compound  functional  remark  result
tetragonal YVO4(100) on a cubic HfO2(111) substrate  r2SCAN+rVV10  -  work of separation per unit area 1.21 J/m²; shortest interatomic distance across the interface 2.12 Å; interface dipole (ID) 0.34 eV
P63/mmc PtSb(10-10) on R-3m Bi2Se3(0001)  r2SCAN+rVV10  this method failed a lab check: work of separation  work of separation per unit area 0.31 J/m²
tetragonal Pt2Si(100) on a tetragonal NdSF(001) substrate  r2SCAN+rVV10  this method failed a lab check: work of separation  work of separation per unit area 1.08 J/m²
hexagonal NbAu2(10-10) on a monoclinic SrAl4O7(100) substrate  r2SCAN+rVV10  this method failed a lab check: work of separation  work of separation per unit area 2.13 J/m²
cubic ThGe(100) on a tetragonal HfSiS(001) substrate  r2SCAN+rVV10  -  work of separation per unit area 0.92 J/m²; shortest interatomic distance across the interface 2.42 Å; ΔΦ (ThGe relative to HfSiS) -0.76 eV
R3m MoS2(0001) on Immm RbO(013)  r2SCAN+rVV10  -  work of separation per unit area 0.34 J/m²; shortest interatomic distance across the interface 3.26 Å; interface dipole (ID) 3.66 eV
Fm-3m Pd(100) on Pnma LaLuO3(100)  r2SCAN+rVV10  this method failed a lab check: work of separation  work of separation per unit area 1.69 J/m²
cubic YNiSb(110) on a SiC(110) (F-43m) substrate  r2SCAN+rVV10  -  work of separation per unit area 2.62 J/m²; shortest interatomic distance across the interface 1.99 Å; interface dipole (ID) -1.49 eV